First-principles data

Calculations on a neutral Y monovacancy in IrY2Ge2 (C2/m) with HSE06 yield a change of the net moment by a vacancy of 0.00 μB.

Calculations on ScGeTe3 (P2_1/m) with r2SCAN+rVV10 yield a net magnetic moment of 0.00 μB per atom.

With r2SCAN, we obtain for the (31-2) surface of TiNb4C4 (C2/m) an adsorption energy of whole NH3 in r2SCAN of -0.96 eV.

Calculations on the (10-11) Al2Fe3Th surface (P6/mmm) with r2SCAN yield a surface energy of 1.82 J/m².

Calculations on In4Sc2O9 (P-3c1) with r2SCAN+rVV10 yield a shear modulus of 73 GPa and a Young's modulus of 193 GPa.

With r2SCAN, we obtain for the (102) surface of MgGeAs2 (I-42d) a surface energy of 0.69 J/m².

With the study of a defect (r2SCAN, along one configuration coordinate), we obtain for substitutional N on the O site in X2-Y2SiO5 a defect's Huang-Rhys factor of 19.3 and a room-temperature width of the acceptor's emission band of 0.749 eV.

With G0W0@r2SCAN, we obtain for Zn2Ti3O8 (P4332) a calculated excess of the least direct gap over the band gap by G0W0, before the exciton of 0.04 eV.

With r2SCAN, we obtain for PbSr3O4 (Pmn2_1) a shear modulus of 45 GPa and a Young's modulus of 115 GPa.

With r2SCAN+U, we obtain for terbium iron garnet (Fe5Tb3O12) (remark: 4f moments left out) a net magnetic moment of 0.25 μB per atom. In the lab, Fe5Tb3O12 (Ia-3d) shows a saturation moment per atom of 0.91 μB (garnet, 0 K).

Calculations on the O interstitial in MAX-phase InZr2N with r2SCAN yield a binding energy of one added O atom of 3.31 eV, a volume that one added O atom takes up of 9.9 Å³ and a change of the cell's net moment with one O atom added of 0.00 μB.

Calculations on NbSn2AsP6O24 (R3) with r2SCANh yield a formation energy of -2.24 eV per atom.